DFT results

MgCoAs in Pnma | HISS | density of states N(E) averaged over approximately E_F ± 0.4 eV 0.416 states/eV per atom
BaZrNb2O8 in P-3m1, (10-10) surface, 5.1 Å film | r²SCAN | ionisation energy 6.51 eV
Pt4S3Se3Te2 in P1, vanadium at the Pt position (next to 5 S and 1 Se), 1 in 8 | PBEsol (remark: doubtful: it includes the strain energy of another functional's geometry) | energy of substitution -0.74 eV
SrCuPtGe2(100) surface in I-4m2, 12.9 Å film | optB86b-vdW (remark: doubtful: it includes the strain energy of another functional's geometry) | surface energy 1.05 J/m^2
Hf2RuSi2 in P4/mbm, V_Hf×, 30-atom cell | PBEsol | density of states N(E) averaged over approximately E_F ± 0.4 eV 0.439 states/eV per atom
PtCu4Ni2 in P-1 | r2SCAN+rVV10 (remark: doubtful: it includes the strain energy of another functional's geometry) | PtNi6–PtCu6 mixing energy (R-3 endmembers as reference) 36.64 meV atom⁻¹
TiCo2Al2 in I4mm, (110) surface, 11.9 Å film | PBEsol | density of states N(E) averaged over approximately E_F ± 0.2 eV 0.786 states/eV per atom
ZrTi3N4 in I4/mmm, B_N (next to 4 Ti and 2 Zr), 1 in 16 | r²SCAN | lattice parameter a 4.364 angstrom | cell parameter along the c axis 8.682 angstrom | average distance from the impurity site to the 6 nearest atoms 2.169 angstrom | relative change in volume per atom 1.161 %
3R-YCuO2, In_Cu, 1 in 13 | r²SCAN | calculated max. energy gap near E_F 1.452 eV | calculated gap between the highest occupied and lowest unoccupied levels 1.452 eV [experiment: undoped YCuO2 (phase not stated): optical gap = 3.5 eV]
EuZn2 in Imma | PBEsol | calculated band-gap energy 0.00 eV
Sc4PAsBi2 in P2/m, V_Sc× (next to 2 As, 3 Bi and 1 P), 32-atom cell, from the pure elements | r²SCAN | formation energy E_f 3.57 eV
Ag2PbBr4(010) surface in C2/m, 11.2 Å film | LDA | ionisation energy 6.09 eV
RbIrTe2(11-20) surface in R-3m, 10.3 Å film | r²SCAN | electron affinity (EA) 3.04 eV
Pb4SnSe2Te3 in Cm | PBEsol | θ_D from elastic constants 197.0 K
Ge2N2O in Cmc2_1, Re_Ge, 12.5% Re | r²SCAN | total spin moment per cell 1 Bohr magnetons | largest on-site spin moment 0.448 Bohr magnetons
La4Sc in I4/mmm | PBEsol | atomic volume 31.7 A^3/atom
tritin tetroxide in P2_1/c, Ru_Sn (3-fold site), 1 in 12 | HSE06 (remark: doubtful: it includes the strain energy of another functional's geometry) | energy of substitution 3.68 eV
IrGaGe2(110) surface in Cmcm, 7.1 Å film | HSE06 (remark: doubtful) | work function φ 4.42 eV
ZrRhAg2 in I4/mmm | SevenNet-0 (machine-learned potential) | Hill shear modulus 33.65 GPa | E_Hill 93.82 GPa | c11 189.0 GPa | c12 171.1 GPa | c13 110.3 GPa | c33 183.8 GPa
Ta4NbC5, (001)-oriented film, about 9 Å thick, with Ti for the outermost Ta | BEEF-vdW | work function φ 4.14 eV
B4NP2As in Cm, Zn substituting for B (next to 3 As and 1 P), 1 in 16 | r²SCAN | lattice parameter a 5.894 angstrom | b 2.995 angstrom | cell parameter along the c axis 10.79 angstrom | average distance from the impurity site to the 4 nearest atoms 2.202 angstrom | relative change in volume per atom 3.781 %
RuCo2Cu in P4/mmm, neutral Co vacancy, 32-atom cell | r2SCAN+rVV10 | density of states N(E) averaged over approximately E_F ± 0.4 eV 0.572 states/eV per atom | spin polarisation of the electronic states near the Fermi level -22.56 % | total spin moment per cell 44.24 Bohr magnetons | largest on-site spin moment 2.150 Bohr magnetons
NaGeP in P63mc, (11-20) surface, 7.2 Å film | HISS | ionisation energy 4.16 eV
RbMnVCl6(11-20) surface in P312, 12.6 Å film | r2SCAN+rVV10 | magnetic moment per atom 0.78 μB/atom